{"formula": "monoclinic HfO2", "sg": "P21/c", "case": "vanadium (V, which isn't a vacancy) on Hf's site, charge +2, spin 1/2, about C1 symmetry, nucleus: Hf with 7 O at 2.02 to 2.21 Å, 2.19 Å from the atom with the most spin", "xc": "r2SCAN on HSE06 geometries", "remark": "hardly checked against measurements for such a metal; a lower, rearranged state exists; the isotropic part lacks core polarization", "isotropic ¹⁷⁷Hf hyperfine coupling a [MHz]": -15.7, "axial ¹⁷⁷Hf hyperfine coupling b (A∥ = a + 2b) [MHz]": -0.68}
{"formula": "ordered Hf₀.₅Zr₀.₅O₂", "sg": "Pc", "case": "Co incorporated on the Hf sublattice, polar orthorhombic phase, Hf and Zr in alternate (001) planes, charge 0, spin 5/2, about C1 symmetry, nucleus: Hf with 7 O at 2.01 to 2.35 Å, 3.97 Å from the atom with the most spin", "xc": "HSE06 hybrid DFT", "remark": "hardly checked against measurements for such a metal; a lower, rearranged state exists; the isotropic part lacks core polarization", "isotropic ¹⁷⁷Hf hyperfine coupling a [MHz]": -2.29, "axial ¹⁷⁷Hf hyperfine coupling b (A∥ = a + 2b) [MHz]": -0.04}
{"formula": "HfSiO4", "sg": "I41/amd", "case": "B on Si's site next to a vacancy of O, charge +2, spin 1/2, about Cs symmetry, nucleus: Hf with 8 O at 2.10 to 2.31 Å, 4.07 Å from the atom with the most spin", "xc": "DD-PBE0 on HSE06 geometries", "remark": "the isotropic part lacks core polarization", "isotropic ¹⁷⁷Hf hyperfine coupling a [MHz]": -7.94, "axial ¹⁷⁷Hf hyperfine coupling b (A∥ = a + 2b) [MHz]": 0.81}